First-principles data

We ran GGA-PBE on the (112̄0) surface of In₂CS in R3m (9.6 Å thick layer) and found that its mean nearest-neighbour (NN) spacing is 2.271 Å, its separation of the film's two opposite outermost atomic planes is 8.091 Å and its minimum interatomic distance is 2.125 Å.
We ran LDA on ordered In₀.₂₅Al₀.₇₅P₀.₇₅As₀.₂₅ in Cm and found that its calculated energy gap is 1.21 eV.
We ran GGA-PBEsol on In3NAsSb in Cm and found that its volume is 24.9 Å^3/atom.
We ran GGA-PBEsol on the (100) surface of orthorhombic ruthenium diboride (4.3 Å thick layer) (remark: doubtful) and found that its E_vac − EF is 5.01 eV.